First-principles data

orthorhombic AlKRbF5 (space group Pmmm), [010], [100] shear strain component = +4.5% / r2SCAN+D3(BJ) / computed band gap: 7.36 eV
monoclinic SnZnPb2Se4 (space group P2/m) / rev-vdW-DF2 (remark: doubtful: it includes the strain energy of another functional's geometry) / enthalpy of formation: -0.46 eV per atom
rhombohedral CdLiP (space group R-3m) / PET-OMAD-S+D3(BJ) (machine-learned potential) / G_H: 36.15 GPa / modulus of elasticity (Hill average): 90.15 GPa / c11: 122.2 GPa / c12: 38.58 GPa / c13: 29.82 GPa / c33: 97.91 GPa
tetragonal Au2BaP4 (space group I4/mmm) / r²SCAN / phonon contribution to the basal-plane electrical resistivity at 300 K: 199.4 μΩ·cm / ρ_c (phonon-limited, 300 K): 76.72 μΩ·cm / λ: 1.023 / electron mean free path at 300 K: 4.053 nm